DFT results

Crystal	Space group	Case	Method	Work function Φ [eV]
orthorhombic AsCuK2	Cmcm	(0 1 0) surface plane, 11.4 Å film	PBE+D3	1.78